DFT results

Calculations on Sr4Ta2O9 (P-3c1) with r2SCAN yield a density of 6.21 g/cm³, an energy above competing phases of 42 meV/atom and a cohesive energy of 6.48 eV/atom.
Calculations on monoclinic Ti8W2Ir (C2/m, no. 12) with r2SCAN (remark: the magnetic order is undecided) yield a magnetic moment of 0.00 μB per atom.
With r2SCAN, we obtain for La2Ni12P7 (P-6) a density of 7.39 g/cm³, an energy above competing phases of 60 meV/atom, a cohesive energy of 4.92 eV/atom and a states at Fermi level of 0.44 per eV per atom.
With r2SCAN, we obtain for Sc11Ge10 (I4/mmm) a formation energy of -0.89 eV per atom.
Calculations on tetragonal AgCuZnSiTe4 (I-4, no. 82) with HSE06 yield a calculated least direct gap of 1.64 eV, a density of 5.66 g/cm³ and an energy above competing phases of -14 meV/atom.
In experiments on Rh2Ge (Pnma), the density is 11 g/cm³. Calculations on orthorhombic Rh2Ge (Pnma, no. 62) with r2SCANh yield a density of 11.21 g/cm³ and an energy above competing phases of -40 meV/atom.
With r2SCAN+rVV10, we obtain for monoclinic CdSnSbAs (Cc, no. 9) a volume of 31.1 Å³ per atom.
With r2SCAN, we obtain for rhombohedral strontium uranate a density of 7.86 g/cm³, an energy above competing phases of -64 meV/atom and a cohesive energy of 6.55 eV/atom.
With HSE06, we obtain for orthorhombic ZnSnAsP (I2_12_12_1, no. 24) a magnetic moment of 0.00 μB per atom.
Calculations on ZrVSi (P4/nmm) (no spin) with r2SCAN yield a density of 5.78 g/cm³, a cohesive energy of 5.82 eV/atom and a states at Fermi level of 0.424 per eV per atom.
With the study of adsorption in HSE06 (starting from r2SCAN+rVV10's structures), we obtain for a (102)-oriented surface of tetragonal ZnBe3Te4 (I-42m, no. 121) (slab: large) an adsorption energy of CO by HSE06 of -0.70 eV.
Calculations on a (11-20)-oriented surface of rhombohedral CuGeAsS (R3m, no. 160) with r2SCAN (remark: on (11−20), with the saddle 0.09 eV below the gas) yield a barrier to splitting gaseous H2O in r2SCAN of 0.00 eV.